Simulation summary

Calculations on a Ga vacancy near the interface of a HfO2 layer on a GaN(0001) substrate (6.1 Å into the GaN from interface 1, the Ga face, (0001), of GaN against HfO2, at a site bonded to 4 N) with HSE06 (remark: one site in one model; the defect moves or rebonds away from this site; this method missed its lab check) yield an A_iso(14N) of the atom with the highest spin population, q = +4 of 33.8 MHz.
With HSE06, we obtain for an O vacancy with 2 N in place of 2 O beside it near the interface of amorphous SiO2 on β-Ga2O3(-201) (1.0 Å into the β-Ga2O3 from interface 1) (remark: one site in one model; the defect moves or rebonds away from this site; this method missed its lab check) an A_iso(14N) of the atom with the highest spin population, q = +1 of 33.0 MHz.
With HSE06, we obtain for N on O's site near the interface of monoclinic HfO2(001) on amorphous SiO2 (0.5 Å into the monoclinic HfO2 from interface 2, at a site bonded to 2 Hf + 1 Si) (remark: one site in one model; this method missed its lab check) an A_iso(14N) of the atom with the highest spin population, q = +2 of 23.2 MHz.
With HSE06, we obtain for interstitial N near the interface of amorphous Al2O3 on amorphous InGa3Zn2O8 (0.7 Å into the amorphous InGa3Zn2O8 from interface 2, bonded to 1 In + 2 O at charge +3, bonded to 1 Ga + 1 O + 2 Zn at charge -1) (remark: one site in one model; this method missed its lab check) an A_iso(14N) of the atom with the highest spin population, q = +2 of 11.8 MHz.